{"formula": "As dangling bond backed by one each of As, Ga and In, with a NH2 group added, near the interface of Al2O3 on As-terminated In0.5Ga0.5As(001)", "case": "0.9 Å below the upper Al2O3/As-terminated In0.5Ga0.5As(001) interface (interface 1), in the In0.5Ga0.5As", "xc": "r²SCAN", "remark": "one site in one model; shallow levels aren't counted; a lower structure may be missing; the passivant also bonds to other atoms; its depth differs with its charge", "defect charge q stable over the whole In0.5Ga0.5As bandgap [e]": 0.00}